According to r2SCAN on HSE06 geometries, the N(O)–Ta(Hf) center in ferroelectric orthorhombic hafnium oxide (charge +1, spin 1/2, on the O site with 3 Hf at a mean 2.10 Å, about C1 symmetry, nucleus: O with 3 Hf at 2.03 to 2.15 Å, 2.84 Å from the atom with the most spin) (remark: the electron may be partly the host's own; in a test radical the isotropic part was over 25% off the all-electron value) has an a_iso(¹⁷O) of -7.80 MHz and an electron–nuclear dipolar coupling constant T for ¹⁷O (A∥ = A_iso + 2T) of -3.45 MHz.
According to optB88-vdW//rev-vdW-DF2, the H-elimination step cyclo[CCHCHCHCH]* → cyclo[CCCHCHCH]* + H* on a HfN(100) slab with Hf/N termination (remark: the same calculation in rev-vdW-DF2 missed its lab check) has a barrier height from the adsorbed reactant to the transition state of 1.72 eV.
According to r2SCAN+rVV10//rev-vdW-DF2, F atom transfer from adsorbed Al(C2H5)F2 to the Al-terminated Ni2Al3(10-11) surface, leaving Al(C2H5)F* (remark: the same calculation in rev-vdW-DF2 missed its lab check) has a barrier height from the adsorbed reactant to the transition state of 0.60 eV and an E_a,app (from the gas-phase reactant) of -2.02 eV.
According to ωB97X-D3(BJ), gaseous VPhCl3 (name: trichloro(phenyl)vanadium) has a V partial atomic charge (Hirshfeld) of 0.35 e, a Hirshfeld charge on the C6H5 group of 0.02 e, a Hirshfeld charge per Cl atom of -0.12 e, an unpaired spin population on vanadium from Hirshfeld analysis of 0.97, a Hirshfeld spin population on the phenyl ligand of -0.02 and a Hirshfeld spin population on each Cl atom of 0.02.
According to B3LYP-D4/C-PCM, the second transition state in the aqueous cleavage of the Ga-O bond of GaF2(H2O)-OGa(OH)2(H2O) (a cluster model of Ga2O3) by H3PO4 (3 further explicit waters, etchant at 1 mol/L, a path on which the metal first binds the new group; at this point: Ga-O breaks) has a Ga–O_LG distance (LG: leaving group) of 3.035 Å and a magnitude of the imaginary wavenumber of 64 cm^-1.
According to rev-vdW-DF2, *AlH3F → *AlH2F + *H on the Al/Ru-terminated RuAl(110) facet (remark: this method missed its lab check; the barrier may be too low, as DFT didn't follow the whole path) has a barrier height from the adsorbed reactant to the transition state of 0.07 eV.
At the DFT-r2SCAN level, a silicon carbide(10-10) slab in P63mc, #186 (wurtzite phase, slab thickness 18.6 Å, geometry optimized with (1×1) periodicity, cleavage between atomic layers separated by 1.77 Å, mixed Si/C termination on each side) (remark: may be a surface state) shows a binding energy of the highest occupied state relative to the vacuum level of 5.78 eV.
According to PW6B95-D3(BJ)//ωB97X-D3(BJ), the gas-phase reaction SiF4 + (CH3)3CNH2 → SiF3NHC(CH3)3 + HF has a H(products) − H(reactants) at 298 K of 59.6 kJ mol⁻¹.
According to r2SCAN+rVV10, the reaction Si2H6(g) → SiH3* + SiH3* (dissociative adsorption) at the two atoms of one dimer (bare As and bare As) on clean AlAs(001)-c(4×4)β (the dimer is the middle one of its block, 1.28 nm² cell) (remark: its k-points omit Γ, so the gap may be too wide) has an energy of the slab's highest occupied state with respect to vacuum prior to reaction of -5.33 eV and a lowest unoccupied orbital energy of the unreacted slab on the vacuum scale of -4.15 eV.
According to rev-vdW-DF2, an ordered monolayer of the phosphonic acid C7H9O3P (R-PO(OH)2 → RPO3H* + H*, R = benzyl, H* on a surface anion) on clean (-111) surface of monoclinic ZrO2 (coverage 4.51 molecules nm⁻², 2 per surface cell) (remark: this kind of calculation missed its lab check; such tilts were far too large; a proton has passed between the heads, so the equation gives their average form) has an avg. tail tilt vs. surface normal of 22 deg.
According to DFT-r2SCAN, an O vacancy with added Cl near the interface of Si4O5N2 on Si(001) (0.3 Å into the amorphous Si4O5N2 from interface 1) (remark: one site in one model; the passivant doesn't stay bonded at the defect; its depth differs with its charge; not checked against measurements) has an energy required to remove Cl as a free atom with E_F at the bottom of the Si conduction band of 2.34 eV.
According to HSE06 (partly with r2SCAN force constants) + T-matrix and Boltzmann transport, the point defect Fe(i) in wurtzite zinc oxide (q = +3, S = 5/2, without phonon–carrier scattering, n_def = 1×10²⁰ cm⁻³) (remark: the same calculation in r2SCAN missed its lab check on dopants that give free carriers; the defect's scattering is probably a little low; leaves out scattering by the defect's spin or reorientation; the longest shear waves are probably too slow) has a ⟨τ_ph-def⁻¹⟩ at 0.5 THz of 0.25 ns⁻¹ and a ⟨τ_ph-def⁻¹⟩ at 1 THz of 4.0 ns⁻¹.
According to ωB97M-V//r2SCAN+rVV10, the reaction Ba(Me2amd)2* → Ba vacancy + Ba(Me2amd)2(g) (Me2amd = N,N'-dimethylacetamidinate) at a top Ba atom (originally bonded to 7 F) on (111) BaF2 surface (cell area 1.48 nm²) (remark: not checked against measurements) has an energy change on desorption of the etch product of 5.09 eV.
According to ωB97X-D3(BJ), the transition state of the gas-phase oxygen transfer Ir(Me-amd)(CO)2 + N2O → IrO(Me-amd)(CO)2 + N2 (singlet path; Me-amd: N,N'-dimethylacetamidinate) (remark: spin-contaminated) has a magnitude of the imaginary wavenumber of 636 cm^-1, a Hirshfeld fragment charge (first reactant) of 0.35 e and an unsigned net spin population on reactant 1's atoms of 0.57.
According to r2SCAN+rVV10, a Si atom (in C2H8NSi; bonded to 2 H and N, and to O of the surface) of the adsorbed product of the step O-SiH2(NEt2)* → O-SiH2(NHEt)* + CH2=CH2 (earlier: SiH2(NEt2)2 binds at O-H and loses NEt2 as HNEt2) on amorphous SiO2 surface at a coverage of 4.1 OH per nm² (adsorption density 0.69 nm⁻²) (remark: one small patch, and a learned potential made the glass; the surface is metastable, as it has a lower form; the product may have lower forms) has a length of the Si–H bond of 1.48 Å, a length of the Si–N bond of 1.75 Å, a Si–O(surf) bond length of 1.63 Å and a height above the topmost non-hydrogen atom of the adsorbate-free surface of 0.4 Å.
At the PBEsol on HSE06 geometries level, the La(Al)–H(i) center in α-alumina (charge 0, spin 1/2, about C1 symmetry, nucleus: O with 3 Al at 1.86 to 1.92 Å, 1 H at 2.01 Å and 1 La at 2.49 Å, 2.01 Å from the atom with the most spin) (remark: this charge is never the stable one) shows an a_iso(¹⁷O) of -48.1 MHz, an electron–nuclear dipolar coupling constant T for ¹⁷O (A∥ = A_iso + 2T) of -13.7 MHz, a ¹⁷O C_Q of 2.70 MHz and a Voronoi atomic spin population ρ of 0.080 electrons.